Task: estimate the rev-vdW-DF2 result for the cyclo-CCHCHCHCH adsorption structure on RuAl(110) with Al/Ru surface termination.
Answer: shortest adsorbate-to-substrate C–Ru bond distance 2.06 angstrom, max. C-C bond length (adsorbate) 1.46 angstrom and longest intra-adsorbate C-H bond length 1.10 angstrom